Computed values

PET-OMat-S (machine-learned potential) gives ZrCo6P4 (P-6m2) (+2.4% biaxial strain in the (10-10) plane) a volume of 11.8 Å³/atom.